Simulation summary

compound, symmetry, functional, result
ScInAlN3, P3m1, DFT (PBEsol), length of lattice vector a 3.120 angstrom; lattice parameter c 7.604 angstrom; theoretical density 5.926 g/cc; average nearest-neighbour interatomic distance 2.169 angstrom; avg. distance from Sc to its 6 NNs 2.208 angstrom
Ti3NbAl2C2, P3m1, DFT (PBE), length of lattice vector a 3.070 angstrom; lattice parameter c 13.85 angstrom